compound & space group & system & functional & remark & result \\
\hline
Si (elemental silicon) & - & As_{Si}–S_{Si}, charge 0, spin 1/2, about Cs symmetry, nucleus: Si with 1 S at 2.28 Å and 3 Si at 2.33 to 2.36 Å, 3.95 Å from the atom with the most spin & PBEsol on HSE06 geometries & the cell is far too small for this state & net spin on the atom (in its Voronoi cell) 0.063 electrons \\
HfZrO4 (hafnium zirconate) & Pc & Au_{Hf} defect, polar orthorhombic phase, Hf and Zr in alternate (001) planes, charge -2, spin 1/2, about C1 symmetry, nucleus: Hf with 7 O at 2.05 to 2.26 Å, 3.68 Å from the atom with the most spin & DD-PBE0 on HSE06 geometries & - & net spin on the atom (in its Voronoi cell) 0.003 electrons \\
monoclinic hafnium(IV) oxide & - & Al_{Hf}–Lu_{Hf}, charge -1, spin 1/2, about C1 symmetry, nucleus: Lu with 7 O at 2.13 to 2.57 Å, part of the defect, 2.57 Å from the atom with the most spin & PBEsol on HSE06 geometries & this charge is never the stable one & net spin on the atom (in its Voronoi cell) 0.013 electrons \\
GaP (gallium monophosphide) & - & Cd_{Ga}–Zn_{Ga}, charge -1, spin 1/2, about Cs symmetry, nucleus: P with 4 Ga at 2.36 to 2.37 Å, 7.55 Å from the atom with the most spin & PBEsol on HSE06 geometries & - & net spin on the atom (in its Voronoi cell) 0.026 electrons \\
Ge (germanium) & - & Bi_{Ge}–P_{Ge}, at the measured lattice, charge +1, spin 1/2, about Cs symmetry, nucleus: Ge with 3 Ge at 2.42 to 2.44 Å and 1 Bi at 2.70 Å, 4.52 Å from the atom with the most spin, mean of 2 alike & HSE06 & this charge is never the stable one & net spin on the atom (in its Voronoi cell) 0.094 electrons; net s spin on the atom (in its PAW sphere) 0.006 electrons; net p spin on the atom (in its PAW sphere) 0.043 electrons; net d spin on the atom (in its PAW sphere) 0.001 electrons \\
4H-carborundum & - & Mg_{Si}–Ti_{Si}, 4H polytype, charge 0, spin 1, on the quasi-cubic site of Si and the quasi-cubic site of Si, about C1 symmetry, nucleus: Si with 4 C at 1.84 to 1.88 Å, 3.78 Å from the atom with the most spin & PBEsol on HSE06 geometries & the ground state is unsure & net spin on the atom (in its Voronoi cell) 0.005 electrons \\
cubic diamond (carbon) & - & Ga_{C} defect, charge 0, spin 1/2, about C3v symmetry, nucleus: C with 4 C at 1.53 to 1.55 Å, 2.34 Å from the atom with the most spin, mean of 3 alike & r2SCAN on HSE06 geometries & - & net spin on the atom (in its Voronoi cell) 0.039 electrons \\
tetragonal HfSiO4 (hafnium(IV) silicate) & I41/amd & Al_{Si}–Y_{Hf}, charge -1, spin 1/2, about Cs symmetry, nucleus: Si with 4 O at 1.62 to 1.63 Å, 3.49 Å from the atom with the most spin, mean of 2 alike & DD-PBE0 on HSE06 geometries & - & net spin on the atom (in its Voronoi cell) 0.000 electrons \\
cassiterite (tin(IV) oxide) & - & F_{O}–Ga_{Sn}, charge +1, spin 1/2, about Cs symmetry, nucleus: Sn with 6 O at 2.05 to 2.10 Å, 4.71 Å from the atom with the most spin, mean of 2 alike & DD-PBE0 on HSE06 geometries & - & net spin on the atom (in its Voronoi cell) 0.000 electrons \\
beta-trisilicon tetranitride & P63/m & Ge_{Si}–Si_{N}, charge +2, spin 1/2, on the N site with 3 Si at a mean 1.74 Å, about Cs symmetry, nucleus: Si with 4 N at 1.73 to 1.74 Å, 4.81 Å from the atom with the most spin, mean of 2 alike & r2SCAN on HSE06 geometries & - & net spin on the atom (in its Voronoi cell) 0.008 electrons \\
monoclinic gallium sesquioxide & - & Li_{Ga}–Ti_{Ga}, charge 0, spin 1/2, on the Ga site with 4 O at a mean 1.84 Å and the Ga site with 6 O at a mean 2.00 Å, about C1 symmetry, nucleus: Ga with 6 O at 1.92 to 2.08 Å, 2.01 Å from the atom with the most spin & HSE06 & - & net spin on the atom (in its Voronoi cell) -0.006 electrons; net s spin on the atom (in its PAW sphere) -0.003 electrons; net p spin on the atom (in its PAW sphere) -0.006 electrons \\
AlN (aluminium nitride) & - & Y_{Al}–Zn_{Al}, charge +1, spin 1, about C1 symmetry, nucleus: Y with 5 N at 2.14 to 2.86 Å, part of the defect, 2.18 Å from the atom with the most spin & PBEsol on HSE06 geometries & - & net spin on the atom (in its Voronoi cell) 0.040 electrons \\
orthorhombic Si2N2O (disilicon dinitride oxide) & Cmc21 & Al_{Si}–O_{N}, charge +1, spin 1/2, about C1 symmetry, nucleus: Si with 1 O at 1.60 Å and 3 N at 1.70 to 1.76 Å, 1.76 Å from the atom with the most spin & r2SCAN on HSE06 geometries & - & net spin on the atom (in its Voronoi cell) -0.009 electrons \\
baddeleyite (zirconium(IV) oxide) & - & Cl_{O}–La_{Zr}, charge -1, spin 1/2, on the O site with 3 Zr at a mean 2.09 Å, about C1 symmetry, nucleus: Zr with 7 O at 2.06 to 2.30 Å, 3.09 Å from the atom with the most spin & DD-PBE0 on HSE06 geometries & - & net spin on the atom (in its Voronoi cell) 0.181 electrons \\
zinc-blende SiGe & - & Pd_{Si} defect, an ordered alloy, charge +1, spin 1/2, about C3v symmetry, nucleus: Si with 4 Ge at 2.40 Å, 10.02 Å from the atom with the most spin, mean of 3 alike & HSE06 & sensitive to the k-mesh & net spin on the atom (in its Voronoi cell) 0.008 electrons; net p spin on the atom (in its PAW sphere) 0.003 electrons \\
hexagonal lanthanum sesquioxide & P-3m1 & Hf_{La}–V_{O}, charge -3, spin 1, on the O site with 4 La at a mean 2.39 Å, about Cs symmetry, nucleus: La with 7 O at 2.36 to 2.79 Å, 3.69 Å from the atom with the most spin & PBEsol on HSE06 geometries & the ground state is unsure & net spin on the atom (in its Voronoi cell) 0.140 electrons \\
alpha-quartz SiO2 & P3221 & Cd on Si's site, charge +2, spin 2, about C2 symmetry, nucleus: Si with 4 O at 1.60 to 1.63 Å, 3.44 Å from the atom with the most spin, mean of 2 alike & r2SCAN on HSE06 geometries & a lower, rearranged state exists; the ground state is unsure & net spin on the atom (in its Voronoi cell) -0.001 electrons \\
rutile titanium(IV) oxide & - & Os_{Ti} defect, charge -1, spin 1/2, about C2h symmetry, nucleus: Os with 6 O at 2.00 to 2.06 Å, part of the defect and with the most spin & r2SCAN on HSE06 geometries & - & net spin on the atom (in its Voronoi cell) 0.743 electrons \\
zinc-blende GaAs & F-43m & Ga on As's site next to a vacancy of As, charge 0, spin 1/2, about C1 symmetry, nucleus: Ga with 1 Ga at 2.41 Å and 3 As at 2.45 to 2.50 Å, 2.41 Å from the atom with the most spin & HSE06 & - & net spin on the atom (in its Voronoi cell) 0.021 electrons; net s spin on the atom (in its PAW sphere) 0.003 electrons; net p spin on the atom (in its PAW sphere) 0.007 electrons; net d spin on the atom (in its PAW sphere) 0.005 electrons \\